Computed values

r²SCAN run on Sn2Ba3SbO9 (#164) finished: minimum ħω_p over polarizations = 2.00 eV, second-highest principal plasma energy divided by the highest = 1, fraction of incident solar radiation absorbed by a flat surface = 68 %, visible light transmission (VLT) at 200 nm film thickness = 39 %, −Re(ε)/Im(ε) at a wavelength of 555 nm = 0.00, reflectance (555 nm) = 4 %
r²SCANh run on Lu2GeO5 (#58) finished: average volume per atom = 16.1 A^3/atom
r²SCAN+rVV10 run on NH4In4Br5 (#81) finished: calculated electronic band gap = 1.89 eV
r²SCAN run on Pb2Ba (#62) finished: magnetization M = 0.00 Bohr magnetons per atom
optB86b-vdW run on TaSe3 (#62) finished: magnetization M = 0.00 Bohr magnetons per atom
r²SCAN run on Ti7AlN8 (#123) finished: difference in reflectivity between polarization directions at a wavelength of 800 nm = 0 points
r²SCANh run on chalcopyrite ZnSiSb2 finished: heat of formation = -0.05 eV atom⁻¹
r²SCAN, at 300 K with vibrations run on Y5Th3B20 (P1) finished: equilibrium volume at 300 K (r2SCAN + phonons) = 12.98 A^3/atom
HSE run on ZnSe finished: calculated electronic band gap = 2.42 eV; vs experimental value: band gap 2.82 eV (zincblende, direct)
Boltzmann equation in PET-MAD, on a structure that the potential relaxed and DFT didn't run on Sn3Cu3Sr3Ba3SbSe16 (#161), temperature: 300 finished: mean lattice thermal conductivity κL at 300 K (BTE, machine learning potential) = 0.57 W/m·K, phonon thermal conductivity in the direction of highest conductivity at 300 K from Boltzmann transport calculations with an ML potential = 0.64 W/m·K, min. principal κL (300 K, BTE, MLIP) = 0.54 W/m·K, κph anisotropy ratio (max/min, 300 K, MLFF + BTE) = 1.18, κL,avg (300 K, isotopically pure, BTE, MLIP) = 0.57 W/m·K, mode-averaged relative phonon linewidth ⟨Γ/ω⟩ (MLFF + BTE, 300 K) = 4.17 %
r²SCAN run on ordered FeGe0.25Si0.75 (#229), spin-orbit: if heavy finished: minimum over directions of the phonon-limited resistivity ρ at 300 K (r2SCAN, with SOC correction if any) = 7.30 uOhm cm, resistivity along the most resistive direction divided by that along the least resistive (r²SCAN, any spin-orbit correction included) = 1.00, Ziman resistivity ρe-ph at T = 77 K (r²SCAN plus SOC correction, if any) = 1.12 uOhm cm, relative increase in electron-phonon resistivity with temperature at 300 K in r²SCAN (spin-orbit correction included, if any) = 0.375 % per K, τ_Drude (300 K, r2SCAN, SOC-corrected where applicable) = 75.9 fs, ωp (r2SCAN + SOC correction, if any) = 2.97 eV
r²SCAN, Reuss's bound at 300 K run on AlCrVGe (#216) finished: r2SCAN-calculated K_Reuss at 300 K = 99.5 GPa